BaSi(010) surface (Pnma), slab thickness = 10.2 Å / PBEsol / electronic DOS in a window of about ±0.2 eV centered on the Fermi energy 0.880 states/eV per atom
CaIrY, (110)-oriented film, around 7 angstroms thick, outermost calcium swapped out for magnesium / LDA / electronic DOS in a window of about ±0.2 eV centered on the Fermi energy 0.481 states/eV per atom
C5HfNbTi3 (I4mm) / mBEEF / electronic DOS in a window of about ±0.2 eV centered on the Fermi energy 0.209 states/eV per atom
AuPt(100) surface (Cmmm), slab thickness = 5.6 Å / r²SCAN (remark: doubtful) / electronic DOS in a window of about ±0.2 eV centered on the Fermi energy 0.646 states/eV per atom
Bi2HgSn, (11-20)-oriented film, ~9 Å thick ({110} of the parent cubic lattice), outermost Hg replaced by Cd / HISS (remark: doubtful) / electronic DOS in a window of about ±0.2 eV centered on the Fermi energy 0.475 states/eV per atom
Ni7In3 (C2/m), (100) surface, 6.5 Å film / BLYP / electronic DOS in a window of about ±0.2 eV centered on the Fermi energy 1.098 states/eV per atom
AsGeY2, (010)-oriented film, thickness t ≈ 11 Å (ordered-cell indices), Sc substitution at the outermost Y sites / HSE06 / electronic DOS in a window of about ±0.2 eV centered on the Fermi energy 0.297 states/eV per atom
GaNbZr(100) surface (P4/nmm), slab thickness = 7.6 Å / PBEsol / electronic DOS in a window of about ±0.2 eV centered on the Fermi energy 0.918 states/eV per atom
Ti2CSb (P63/mmc), (10-10) surface, 8.3 Å film / PBEsol / electronic DOS in a window of about ±0.2 eV centered on the Fermi energy 1.011 states/eV per atom
NbRh3 (Pm-3m), (111) surface, 4.4 Å film / r2SCAN+SOC / electronic DOS in a window of about ±0.2 eV centered on the Fermi energy 1.056 states/eV per atom
PdTa5(110) surface (P4/mmm), slab thickness = 7.0 Å / r2SCAN+SOC / electronic DOS in a window of about ±0.2 eV centered on the Fermi energy 1.205 states/eV per atom
Al3CoRu2(101) surface (P4/mmm), slab thickness = 5.6 Å / r²SCAN (remark: doubtful) / electronic DOS in a window of about ±0.2 eV centered on the Fermi energy 0.970 states/eV per atom
C2PSnTi4(11-20) surface (P-6m2), slab thickness = 4.7 Å / r²SCAN / electronic DOS in a window of about ±0.2 eV centered on the Fermi energy 0.597 states/eV per atom
PdRhY2(110) surface (Fm-3m), slab thickness = 7.3 Å / r²SCAN (remark: doubtful) / electronic DOS in a window of about ±0.2 eV centered on the Fermi energy 0.708 states/eV per atom
Fe3Mn3Ni4(110) surface (P4/mmm), slab thickness = 3.5 Å / PBEsol / electronic DOS in a window of about ±0.2 eV centered on the Fermi energy 0.963 states/eV per atom / electron spin polarization in an energy window around EF -43.40 % / largest on-site spin moment 3.709 μ_B
Ti4Ag3 (I4/mmm), (110) surface, 6.1 Å film / PBEsol / electronic DOS in a window of about ±0.2 eV centered on the Fermi energy 1.495 states/eV per atom